Computed values

1. Sr2PtAl in R3m, uniaxial strain ε = -2% along [11-20]: HSE06 density of states N(E) averaged over approximately EF ± 0.2 eV 0.657 states/eV per atom, average band velocity magnitude at EF 5.284 10⁵ m/s, energy difference ΔE with respect to the unstrained lattice 1.445 meV per atom, stress along the uniaxial loading direction (positive for tension) -0.474 GPa